DFT (r2SCAN) predicts that an O atom (bonded to 2 Ga and 1 Zn; 3.15 Å from the defect) at an O vacancy holding one H (charge +1; as H on metal; the missing O was bonded to 1 In, 2 Ga and 1 Zn; nearest metals Ga at 1.7 Å, In at 2.5 Å, Ga at 2.6 Å, Zn at 2.7 Å and Ga at 3.4 Å) in amorphous InGaZnO4 with a low mass density of 5.53 g cm⁻³ (remark: such values missed their lab check; a learned potential made the glass) has a C_Q (e²qQ/h) of ¹⁷O of 5.14 MHz and an EFG asymmetry parameter η of 0.60.
RPBE//rev-vdW-DF2 gives MoBr4 adsorbed on Mo(110) (remark: the same calculation in rev-vdW-DF2 missed its lab check on binding energies; some starts fell apart, so it may be short-lived) a harmonic Gibbs free energy of adsorption at 10 Pa and 200 °C of -2.64 eV, a harmonic Gibbs free energy of adsorption at 10 Pa and 300 °C of -2.35 eV and a harmonic Gibbs free energy of adsorption at 10 Pa and 400 °C of -2.07 eV.
rev-vdW-DF2//r2SCAN+rVV10 predicts that hydroxylated monoclinic HfO2(001), with 7.6 bridging OH per nm², after adsorbing 1.9 HCl per nm² (1.05 nm² cell) has a shift of the vacuum level from the unmodified surface, relative to the potential deep in the slab of 0.43 eV.
RPBE//rev-vdW-DF2 predicts that the reaction 2 NiCp2(g) + SiH3CH3(g) → Ni2Si(s) + 4 CpH(g) + 1/2 C2H4(g) (remark: this method missed its lab check, putting depositions too far uphill) has an electronic energy change of the reaction, ΔE of -2.57 eV, a ΔG_rxn (200 °C, each gas at 1 bar) of -3.44 eV, a ΔG_rxn (300 °C, each gas at 1 bar) of -3.65 eV and a ΔG_rxn (400 °C, each gas at 1 bar) of -3.85 eV.
r2SCAN ΔSCF on r2SCAN+rVV10 geometries predicts that a Cl atom (bonded to In) of intact adsorbed InCl3 on CoSi2(111) (bare, Si-Co-Si termination) (coverage 0.91 per nm²) (remark: not checked against measurements; at best metastable, as a reacted form is lower; a charge-transfer final state, so the main line may lie higher) has a Cl 2p3/2 core-electron binding energy shift (ΔCEBE) relative to Cl bound to In in an isolated InCl3 molecule once the adsorbate-free substrate's work function is added of -2.40 eV and a final-state term of ΔBE(Cl 2p3/2) vs. Cl bonded to In in gas-phase InCl3, after adding the work function Φ of the adsorbate-free surface of -1.87 eV.
r2SCAN+rVV10//rev-vdW-DF2 predicts that adsorbed CH2CHCHCCHCH on Cu(111) (remark: the same calculation in rev-vdW-DF2 missed its lab check) has a formation energy with CH4(g) and H2(g) as reference states of 7.90 eV.
HSE06//r2SCAN+rVV10 predicts that HF-dosed SiO2 (101) surface (α-cristobalite, initially 4.9 ≡Si-OH per nm², all single silanols) after adsorption of 4.9 HF per nm² (1.63 nm² cell) has an energy of the slab's highest occupied electronic state, with the vacuum level at zero of -8.99 eV and a lowest unoccupied state of the slab, referenced to the vacuum level of -2.05 eV.
ωB97M-V//ωB97X-D3(BJ) gives the gas-phase dissociation HfCpF2⁺ → HfCpF + F⁺ (remark: not checked against measurements; spin-contaminated) a ΔE_diss(0 K) of 17.43 eV.
ωB97M(2)//PBE0-D3(BJ) predicts that the gas-phase reaction TiF4 → TiF3 + F has a reaction enthalpy ΔrH at T = 298 K of 553.0 kJ mol⁻¹.
PBE0-D3(BJ)//ωB97X-D3(BJ) predicts that the vapor-phase elimination of atomic Cl from MoOCl2 to give MoOCl (remark: not checked against measurements) has a ΔE_diss(0 K) of 4.38 eV.
PBE0-D3(BJ) predicts that the gas-phase reaction InMe2(iBu) → InMe2 + iBu (remark: not checked against measurements) has a bond dissociation energy at 298 K (as an enthalpy) of 241.1 kJ mol⁻¹ and a reaction entropy ΔSr (298 K, 1 bar) of 188 J/(mol K).
DFT (PBEsol) gives randomly placed C atoms on N sites in TaN (Fm-3m) (2.9 per 100 lattice sites, or 6% of the N sites) (remark: the perfect host distorts too) a Fermi-level DOS per atom of 0.28 states/(eV atom).
r2SCAN+rVV10 gives a free-standing (110) film of 8 cation layers cut from polar orthorhombic (Pca21) Hf0.5Zr0.5O2 (polar axis c, Hf and Zr in alternate planes, with 1 H2O taken up on each face per 37 Å² cell) (remark: not checked against measurements) an E_rel w.r.t. monoclinic P21/c bulk and H2O(g) at 0 K of 321.8 meV per cation and a ΔE_bulk of the parent phase relative to the m-phase (P21/c) of 39.3 meV per cation.
DFT (LDA) predicts that wurtzite AlN co-doped with Mg (8.33% of cation sites) and Si (8.33% of cation sites) ((0001) film at 0% biaxial strain, one quasi-random Al40Mg4Si4N48 cell, single domain) (remark: the same calculation in r2SCAN+rVV10 missed its lab check) has an effective d33 of a film clamped by its substrate, along the film normal of 4.68 pm/V.
DFT (LDA) gives Na-doped wurtzite ZnO with 4.17% cation substitution and compensating O vacancies on 2.08% of O sites (stress-free, one quasi-random Zn46Na2O47 cell, single domain) (remark: not checked against measurements) a stiffness tensor element c11 of 201 GPa, a stiffness tensor element c12 of 127 GPa, a stiffness tensor element c13 of 112 GPa, a stiffness tensor element c33 of 208 GPa and a stiffness tensor element c44 of 34 GPa.
CCSD(T)//ωB97X-D3(BJ) gives e + SbClBr2 → Cl + SbBr2+ + 2e (dissociative ionization, gas phase) (remark: not checked against measurements) a thermodynamic threshold (T = 0 K) of 11.35 eV.
r2SCAN with spin–orbit coupling predicts that PdAl (P213) (r2SCAN structure) has a ρ₀λ product (constant mean free path approximation) of 18.6 ×10⁻¹⁶ Ω m².
PBE0-D3(BJ)//ωB97X-D3(BJ) gives the gas-phase dissociative ionization e⁻ + HfCp(NH2) → Hf(NH2) + Cp⁺ + 2 e⁻ (remark: not checked against measurements) a thermodynamic threshold (T = 0 K) of 12.56 eV.
RPBE predicts that P-for-Ru substitution at the CSL interface of RuAl(110) and TiN(111) (Ti-terminated) (one solute atom per 1.64 nm², matched at 13:21 surface cells, rotated by 11.3°, TiN strained by 1.7% and -1.2%) (remark: the same calculation in r2SCAN missed its lab check; an idealized interface, with no sites tried inside the TiN; a lower, rearranged form isn't counted; the conductor would break within itself first) has a free-surface minus interface segregation energy per solute atom (Rice-Wang, negative = embrittling), with the solute on the TiN fracture surface of -1.89 eV.
r2SCAN+rVV10 predicts that monoclinic (P21/c) ZrO2 with Ga on 12.5% of the cation sites and compensating vacancies on 3.12% of the O sites (clamped to the polar phase's (001) plane at -2% biaxial strain, in its own lowest orientation, one quasi-random Zr28Ga4O62 cell) (remark: not checked against measurements) has a smallest of the three pseudocubic lattice parameters of 4.942 Å, a length of the middle pseudocubic axis of 5.157 Å and a longest edge of the pseudocubic cell of 5.308 Å.
LAK + Landauer transport predicts that carbon at a Σ5 coincidence-site-lattice symmetric tilt boundary in fcc Rh, (210) plane and [001] tilt axis (interstitial, 3.1 solute atoms per nm²) (remark: the same calculation in r2SCAN missed its lab check on pure metals' clean boundaries) has an increase in resistance-area product over the clean boundary of 0.066 fΩ m², an area-normalized resistance of 0.368 fΩ m², an average reflection probability R of 46.6 % and a ballistic Landauer conductance per unit area of 1.266 ×10¹⁵ S/m².
DLPNO-CCSD(T)/CBS//B3LYP-D4 plus ωB97M-V/SMD solvation gives Br2 + Si(OH)(SiH3)3 → SiBr(OH)(SiH3)2 + SiH3Br (in water) (undissociated molecules at 1 mol/L in pure water, no explicit solvent) (remark: checked against only a few measurements) a ΔG_rxn at 25 °C of -289.1 kJ mol⁻¹.
r2SCAN-D4/SMD//B3LYP-D4 predicts that the aqueous cleavage of the Si-O bond of Si(CH3)2-O in the ring Si(CH3)2O(SiH2O)2 (a cluster model of a low-k organosilicate) by F⁻ (3 further explicit waters, etchant at 1 mol/L, associative path) (remark: this method missed its lab check; the change with temperature is unreliable) has a log10 of the pseudo-first-order Eyring rate constant per bond in s⁻¹ at 80 °C and 1 mol/L etchant of 1.9.
RPA@PBEsol//r2SCAN+rVV10 predicts that EtSH adsorbed on hydroxylated anatase TiO2(001), with 4.7 terminal OH per nm² (coverage 0.78 per nm², intact) (remark: not checked against measurements; the real surface's reconstruction is left out) has a binding energy to the surface (negative if bound) of -0.54 eV.